compound & system & functional & remark & energy change of the surface reaction, each species adsorbed on its own [eV] \\
\hline
reaction Ni(EtCp)2* → Ni(cyclo[C(CHCH3)CHCHCHCH])(EtCp)* + H* on Ni/Si-terminated NiSi(111) precovered with 1.3 (EtCp) per nm² & 1.54 nm² of surface per periodic cell & r2SCAN+rVV10//rev-vdW-DF2 & this method puts whole depositions too far uphill & -1.19 \\